Simulation summary

r2SCAN gives Br incorporated on the Se sublattice (Br(Se)) (next to 1 Ag, 2 Al and 1 Sn) in AgAlSnSe₄ [Imma, orthorhombic] (1/16 substitution) an energy of substitution of -0.31 eV.
HSE06 gives Pb incorporated on the Al sublattice (Pb(Al)) in P-Ti₃AlC (1/8 substitution) an energy of substitution of 0.88 eV.
r²SCAN+D3(BJ)-ATM gives P incorporated on the O sublattice (P(O)) (site 2 of 2) in BeH₂O₂ [P2₁2₁2₁, orthorhombic] (1/16 substitution) an energy of substitution of 6.72 eV.
PBEsol gives Sb incorporated on the Si sublattice (Sb(Si)) in Heusler Co₂FeSi (1/8 substitution) an energy of substitution of 2.35 eV.
PET-OMat-S (machine-learned potential) predicts that As incorporated on the Ge sublattice (As(Ge)) in Ge₂N₂O [Cm, monoclinic] (1/12 substitution) has an energy of substitution of 2.38 eV.
PET-OMat-S (machine-learned potential) gives P incorporated on the Se sublattice (P(Se)) in Ba₄SbSe₂Br [I4/mmm, tetragonal] (1/8 substitution) an energy of substitution of 2.47 eV.
r²SCAN+SOC predicts that Y incorporated on the La sublattice (Y(La)) in LaTiPO [P4/nmm, tetragonal] (1/8 substitution) has an energy of substitution of 0.08 eV.
r²SCAN+D3(BJ) gives Br incorporated on the N sublattice (Br(N)) in pyrite-type PdN₂ (1/32 substitution) (remark: doubtful) an energy of substitution of 2.57 eV.